EAM (force field) gives Zr4CoAg (P4/mmm) a V/N of 19.9 Å³/atom.